First-principles data

## HCOOH adsorbed on bare hexagonal La2O3(0001), molecularly adsorbed at 0.83 per nm²
r2SCAN+rVV10 results
remark: at best metastable, as a reacted form is lower in r2SCAN+rVV10; a bond of the surface opens
adsorption-induced deformation energy of the surface: 2.68 eV
E_def(adsorbate): 3.28 eV
ΔE_int of the deformed adsorbate and slab: -7.07 eV
nonlocal dispersion contribution to the adsorption energy: -0.26 eV
ΔZPE of adsorption: 0.04 eV
harmonic wavenumber of the highest-frequency adsorbate mode: 3816 cm-1

## BF3 on GaN(0001) terminated by a 3:1 mix of NH2 and NH3 on the top Ga atoms, molecularly adsorbed at 0.95 per nm²
r2SCAN+rVV10 results
remark: the slab has an unscreened polarization field
adsorption-induced deformation energy of the surface: 0.81 eV
E_def(adsorbate): 1.73 eV
ΔE_int of the deformed adsorbate and slab: -3.76 eV
nonlocal dispersion contribution to the adsorption energy: -0.21 eV
ΔZPE of adsorption: 0.03 eV
harmonic wavenumber of the highest-frequency adsorbate mode: 1125 cm-1

## NO/aminated m-HfO2(001) (3.8 μ-NH2 and 3.8 μ-OH per nm²), molecularly adsorbed at 0.95 per nm²
r2SCAN+rVV10 results
remark: the surface is metastable, as it has a lower form
adsorption-induced deformation energy of the surface: 0.04 eV
E_def(adsorbate): 0.00 eV
ΔE_int of the deformed adsorbate and slab: -0.50 eV
nonlocal dispersion contribution to the adsorption energy: -0.15 eV
ΔZPE of adsorption: 0.04 eV
harmonic wavenumber of the highest-frequency adsorbate mode: 1914 cm-1

## HNMe2 adsorbed on bare GaP(110), coverage 0.80 per nm², intact
r2SCAN+rVV10 results
adsorption-induced deformation energy of the surface: 0.27 eV
E_def(adsorbate): 0.04 eV
ΔE_int of the deformed adsorbate and slab: -1.93 eV
nonlocal dispersion contribution to the adsorption energy: -0.27 eV